According to HSE06 hybrid DFT, double perovskite La₂NiPtO₆ has a net magnetic moment μ of 0.00 μ_B/atom.
According to r2SCAN meta-GGA, Y₂Zn₃N₄ in P2₁/m has a net magnetic moment μ of 0.00 μ_B/atom.
According to r2SCAN meta-GGA, Ca₄Au₂Se₃ in P3̄m1 has a net magnetic moment μ of 0.00 μ_B/atom.
According to r2SCAN meta-GGA, TiAsS2 in P-3m1 has a net magnetic moment μ of 0.00 μ_B/atom.
According to r2SCAN meta-GGA, RbNb₂O₄ in Pmmn (remark: the magnetic order is undecided) has a net magnetic moment μ of 0.00 μ_B/atom.
At the HSE06 hybrid DFT level, Sn3N4 in I-43d shows a net magnetic moment μ of 0.00 μ_B/atom.
According to r2SCAN+rVV10, TlY₂Cl₇ in P2₁/c has a net magnetic moment μ of 0.00 μ_B/atom.
At the r2SCAN+rVV10 level, CeTe₂I₂ in C2/m (remark: the magnetic order is undecided) shows a net magnetic moment μ of 0.00 μ_B/atom.
At the r2SCAN meta-GGA level, Hf2CSb2 in P-3m1 shows a net magnetic moment μ of 0.00 μ_B/atom.
At the r2SCAN meta-GGA level, WReO₆ in P6/mmm (remark: the magnetic order is undecided) shows a net magnetic moment μ of 0.04 μ_B/atom.
According to r2SCAN+rVV10, ordered Cs₂NiTe₂.₅S₀.₅ in C2 has a net magnetic moment μ of 0.00 μ_B/atom.
At the r2SCAN meta-GGA level, Hf2TaPbB4 in Immm shows a net magnetic moment μ of 0.00 μ_B/atom.
At the r2SCAN meta-GGA level, LiMgAlP2 in Pna21 shows a net magnetic moment μ of 0.00 μ_B/atom.
At the r2SCAN meta-GGA level, Pt4CuAu4Hg3 in P3m1 shows a net magnetic moment μ of 0.00 μ_B/atom.
According to r2SCAN+rVV10, Ir2Te3Se3 in P21 has a net magnetic moment μ of 0.00 μ_B/atom.
According to HSE06+D3, TlGaO₂(OH)₂ in P2₁/c has a net magnetic moment μ of 0.00 μ_B/atom.